Al2C2Nb3 (space group I4/mmm) | r2SCAN | cell volume per atom 13.8 Å³ per atom
Cu3GaIn2Se6 (space group C2) | r2SCAN+rVV10 | cell volume per atom 23.3 Å³ per atom
B2Tc3Th (space group P6/mmm) | r2SCAN | cell volume per atom 14.1 Å³ per atom
Sc3RuCl4 (space group I4/m) | r2SCAN+rVV10 | cell volume per atom 25.6 Å³ per atom